Computed values

r2SCAN run on CaMg3O2S2 (C2) finished: mean Ca-site bond distance (CN = 2) = 2.296 Å